DFT results

Formula; System; Theory; Remark; Result
MoBr₂ on β-Mo₂N(001) with both Mo and N atoms in the terminating layer; -; RPBE//rev-vdW-DF2; the same calculation in rev-vdW-DF2 missed its lab check; formation energy (against Mo(s), HBr(g) and H2(g)) -1.90 eV
Al(C5H7O2)(CH₃) adsorbed on Mo(110); acac: acetylacetonate; RPBE//rev-vdW-DF2; the same calculation in rev-vdW-DF2 missed its lab check; formation energy (against Al(s), CH4(g), H2O(g) and H2(g)) 4.36 eV
interstitial hydrogen near the interface between GeO₂ and Ge(001); 3.7 Å into the amorphous GeO2 from interface 1, bonded to 1 O at charge +1, bonded to 1 O at charge -1, Fermi level at the VBM of Ge, against H2 molecules; hybrid DFT (HSE06); "one site in one model; the H stays a proton, with its electrons on the stack's own atoms; not checked against measurements"; "formation energy (charge 0) 0.73 eV; formation energy (charge -1) 1.44 eV"
CH₂C(CH)O(ads) on Ru(0001); -; rev-vdW-DF2; this method missed its lab check; formation energy (against CH4(g), H2O(g) and H2(g)) 2.78 eV